First-principles data

1. Rb3Na2ScF9 (P-3m1): DFT-r2SCAN Rb 4p PDOS per atom integrated over occupied states 6.0, mean energy of the filled rubidium 4p states measured from the Fermi level -6.92 eV, Sc 3d PDOS per atom integrated over occupied states 1.1, mean energy of the filled scandium 3d states measured from the Fermi level -1.84 eV, F 2p PDOS per atom integrated over occupied states 5.7, mean energy of the filled fluorine 2p states measured from the Fermi level -1.15 eV